At the DFT-r2SCAN level, Ca8O10Sn (space group Pmma) (spin polarisation off) shows a crystallographic density Dx of 3.68 g/cm³ and a cohesive energy of 5.55 eV/atom.